First-principles data

| crystal | symmetry | case | method | remark | result |
|---|---|---|---|---|---|
| Nb2BaO4 | Pbcm, orthorhombic | vacant oxygen site (Va_O), crystallographic site 4d, (x, y, z) = (0.48, 0.65, 0.25) | r²SCAN with HSE06 band edges | - | number of unpaired electrons (q = 0) 0.00; number of unpaired electrons (q = -1) 1 |
| ScSr3P3 | P2_1/c, monoclinic | strontium on the scandium site (Sr_Sc) | DD-RSH-CAM | - | (-/3+) charge transition level above the VBM 0.82 eV; (-/3+) charge transition level below the CBM 1.86 eV |
| MoNa4O2N2 | P-1, triclinic | (2-21) slab, terminated by Na (out of Na4MoO2) over N, Na3MoO2 (out of Na4MoO2) and N, from the bulk band edges | HSE06 | - | E_vac − E_CBM 1.0 eV |
| kiddcreekite (WSnCu6S8) | - | (110) slab, terminated by a half layer of Cu4S4 over Cu2SnWS4 | r²SCAN | - | change in distance of the outermost Cu atoms from the slab midplane on relaxation -0.42 Å |
| TbErAg2Se4 | Cmm2 | Se vacancy, site 4e at 0 0.3 0.28 | r²SCAN with HSE06 band edges | further charges may be stable | ZPL position for hole capture by a center of charge +1 1.04 eV; E_rel (h⁺ capture at q = +1) 0.65 eV; mean phonon energy of the q → q + 1 hole-capture transition with q = +1 11 meV; lower-bound Huang-Rhys factor for capture of a hole by the defect with charge +1 61.2; classical barrier for nonradiative hole capture in charge state +1 0.06 eV |
| Ga8SbAs7 | F-43m, cubic | antimony on the gallium site (Sb_Ga), at (0.62, 0.62, 0.62) on a 16e lattice site | r²SCAN with HSE06 band edges | further charges may be stable | no-phonon line energy for electron trapping by the defect in charge state +2 0.58 eV; E_rel (e⁻ capture at q = +2) 0.18 eV; average vibrational quantum for electron capture by a centre of charge +2 21 meV; lower bound on the Huang–Rhys factor S for electron capture in charge state +2 8.5; classical nonradiative multiphonon (NMP) barrier for electron capture in charge state +2 0.23 eV; luminescence band maximum for radiative capture of an electron by the defect with charge +2 0.40 eV |
| PtZnSr3O6 | R-3c, rhombohedral | lithium substituting for zinc (Li_Zn), in the growth environment that most promotes this defect | r²SCAN with HSE06 band edges | further charges may be stable | formation energy E_f of the defect with charge 0 for a Fermi level at the top of the valence band 0.19 eV; formation energy E_f of the defect with charge -1 for a Fermi level at the top of the valence band 1.05 eV |
| CdNaSb | Pnma, orthorhombic | (101) slab, terminated by NaSb over Na | r²SCAN+rVV10 | - | change in distance of the outermost Sb atoms from the slab midplane on relaxation 0.19 Å; change in distance of the outermost Na atoms from the slab midplane on relaxation 0.23 Å |
| ZrHfO4 | Pc, monoclinic | nitrogen-vacancy pair (N_O–Va_O), ordered arrangement of the alloy atoms | r²SCAN | a level of N_O–v_O may be missing | (+/3+) charge transition level above the VBM 1.05 eV; (0/+) charge transition level above the VBM 3.21 eV; (-/0) charge transition level above the VBM 3.31 eV; (2-/-) charge transition level above the VBM 4.46 eV; (3-/2-) charge transition level above the VBM 4.56 eV |
| AgHg2AlS4 | I-42m | (101) surface, ending in half a plane of Ag over S, from the bulk band edges | HSE06 | - | valence band maximum below the vacuum level 6.6 eV |
| BiSrS2F | P4/nmm, tetragonal | hydrogen interstitial (H_i), in the growth environment that most promotes this defect | r²SCAN+rVV10 with HSE06 band edges | By its imaginary polar vibration the perfect crystal would distort at 0 K, and these numbers are for the undistorted form | energy of defect formation with the Fermi level at the gap centre 0.35 eV |
| C20H4F10O6 | P21/c | S on F's site, site 4e at 0.46 0.09 0.85 | r²SCAN+rVV10 with HSE06 band edges | - | number of unpaired electrons (q = +1) 0.00; number of unpaired electrons (q = 0) 1; number of unpaired electrons (q = -1) 0.00 |
| ScVO2(SeO3)2 | P21/c | Cr on Sc's site | r²SCAN with HSE06 band edges | - | emission linewidth at room temperature for electron capture by the +1 charge state 0.62 eV |
| monoclinic perovskite ScBiO3 | - | fluorine substituting for oxygen (F_O), 8f site at (0.15, 0.03, 0.83) | r²SCAN with HSE06 band edges | - | number of unpaired electrons (q = +1) 0.00; number of unpaired electrons (q = 0) 1; number of unpaired electrons (q = -1) 0.00 |
| Al2S3 | R-3c | (0001) surface, ending in Al over 3 S, from the bulk band edges | r²SCAN | - | E_vac − E_CBM 4.5 eV |
| orthorhombic Si2N2O | Cmc2_1, orthorhombic | palladium diffusing interstitially, q = +1, unpaired electrons: 1 | HSE06 | - | migration energy (E_m) parallel to [0 0 1] 0.29 eV |